According to ωB97M-V/SMD//B3LYP-D4, the second transition state in the aqueous cleavage of the Ge-Ge bond of GeH(GeH3)(OH)-GeH3 (a cluster model of germanium) by NH2O⁻ (3 further explicit waters, etchant at 1 mol/L, associative path; at this point: Ge-Ge breaks) (remark: the vibrations don't confirm a saddle) has a Ge-Ge Wiberg bond order (bond to the leaving group) of 0.08, an intrinsic atomic orbital charge on the central Ge of 0.99 e and an intrinsic atomic orbital charge on the leaving Ge of -0.41 e. According to ωB97M-V/SMD//B3LYP-D4, the first transition state in the aqueous oxidation of the Ge-Ge bond of GeH(OH)2-GeH3 (a cluster model of germanium) by H2O2 with F⁻ (3 further explicit waters, etchant at 1 mol/L, its parts already together, multistep oxidation; at this point: Ge-O forms and 2 H transfers) has a Ge-Ge Wiberg bond order (bond to the leaving group) of 0.93, an intrinsic atomic orbital charge on the central Ge of 1.02 e, an intrinsic atomic orbital charge on the leaving Ge of 0.25 e and a Ge-O Wiberg bond order (forming bond) of 0.33. At the ωB97M-V/SMD//B3LYP-D4 level, the first intermediate in the aqueous cleavage of the Ge-Ge bond of Ge(OH)2F-GeH3 (a cluster model of germanium) by OH⁻ (3 further explicit waters, etchant at 1 mol/L, associative path; at this point: adduct) shows a Ge-Ge Wiberg bond order (bond to the leaving group) of 0.89, an intrinsic atomic orbital charge on the central Ge of 1.37 e and an intrinsic atomic orbital charge on the leaving Ge of 0.23 e.